{"formula": "TlPm3Te2", "sg": "C2/c", "xc": "Boltzmann equation in r2SCAN+rVV10", "mean width of the phonons, as a share of their frequency, at 300 K by the Boltzmann equation in r2SCAN [%]": 0.49}